First-principles data

compound & system & method & remark & ¹⁷O NMR quadrupolar coupling parameter C_Q [MHz] & η$_Q$ \\
\hline
underdense amorphous InGaZnO$_4$ of density 5.53 g/cm³ & O atom (bonded to 4 In at 2.05 to 2.27 Å), quenched, defect-free, sample ID 5 & DFT-r2SCAN & such values missed their lab check; a learned potential made the glass & 1.68 & 0.82 \\